Simulation summary

r²SCAN predicts that La2Mn2O3Se2 (I4/mmm) has a band gap pressure coefficient of -48.7 meV/GPa, a calculated band gap volume deformation potential of 3.76 eV, a calculated direct band gap deformation potential ∂Eg,dir/∂ln V of 2.90 eV, a volume dependence of the magnetic moment, ∂ln m/∂ln V of 0.15 and a bulk modulus (K) of 77.2 GPa. r2SCAN+U gives MnNa2O2 (C2/c) a band gap pressure coefficient of 31.8 meV/GPa, a calculated band gap volume deformation potential of -2.03 eV, a calculated direct band gap deformation potential ∂Eg,dir/∂ln V of -1.77 eV, a volume dependence of the magnetic moment, ∂ln m/∂ln V of 0.07 and a bulk modulus (K) of 63.8 GPa. r²SCAN predicts that F6RuY (R-3) has a band gap pressure coefficient of 13.7 meV/GPa, a calculated band gap volume deformation potential of -0.11 eV, a calculated direct band gap deformation potential ∂Eg,dir/∂ln V of 0.13 eV, a volume dependence of the magnetic moment, ∂ln m/∂ln V of 0.02 and a bulk modulus (K) of 8.1 GPa. r2SCAN+rVV10 predicts that C12H11N3OS (P-1) has a band gap pressure coefficient of -73.3 meV/GPa, a calculated band gap volume deformation potential of 1.00 eV, a calculated direct band gap deformation potential ∂Eg,dir/∂ln V of 1.01 eV and a bulk modulus (K) of 13.7 GPa. r²SCAN predicts that LiO6Sr3Ta (R-3c) has a band gap pressure coefficient of 5.2 meV/GPa, a calculated band gap volume deformation potential of -0.53 eV, a calculated direct band gap deformation potential ∂Eg,dir/∂ln V of -0.53 eV and a bulk modulus (K) of 102 GPa. r²SCAN gives RbSbB2O6 (Cc) a band gap pressure coefficient of 126 meV/GPa, a calculated band gap volume deformation potential of -7.83 eV and a bulk modulus (K) of 62.2 GPa. r²SCAN gives Sr2MgZn2Sn2(PO4)4 (P1) a band gap pressure coefficient of -90.4 meV/GPa, a calculated band gap volume deformation potential of 4.18 eV, a calculated direct band gap deformation potential ∂Eg,dir/∂ln V of 3.81 eV and a bulk modulus (K) of 46.2 GPa. r2SCAN+rVV10 gives methyl cyanide (Cmc21) a band gap pressure coefficient of -275 meV/GPa, a calculated band gap volume deformation potential of 3.44 eV, a calculated direct band gap deformation potential ∂Eg,dir/∂ln V of 2.66 eV and a bulk modulus (K) of 12.5 GPa. r²SCAN predicts that Sr2Rh3O8 (C2/m) has a band gap pressure coefficient of -5.2 meV/GPa, a calculated band gap volume deformation potential of 0.64 eV, a calculated direct band gap deformation potential ∂Eg,dir/∂ln V of 0.29 eV, a volume dependence of the magnetic moment, ∂ln m/∂ln V of 0.55 and a bulk modulus (K) of 123 GPa. r2SCAN+rVV10 gives CuKS (Pnma) a band gap pressure coefficient of -41.2 meV/GPa, a calculated band gap volume deformation potential of 0.82 eV, a calculated direct band gap deformation potential ∂Eg,dir/∂ln V of 0.69 eV and a bulk modulus (K) of 19.8 GPa. r2SCAN+rVV10 gives C2H2F3KO4S (P21/c) a band gap pressure coefficient of 151 meV/GPa, a calculated band gap volume deformation potential of -1.94 eV, a calculated direct band gap deformation potential ∂Eg,dir/∂ln V of -2.10 eV and a bulk modulus (K) of 12.9 GPa. r2SCAN+U gives Cu3Fe4O12Sm (Im-3) (remark: 4f levels left out; 4f moments left out) a band gap pressure coefficient of -6.3 meV/GPa, a calculated band gap volume deformation potential of 1.32 eV, a calculated direct band gap deformation potential ∂Eg,dir/∂ln V of 1.56 eV, a volume dependence of the magnetic moment, ∂ln m/∂ln V of 0.13 and a bulk modulus (K) of 210 GPa.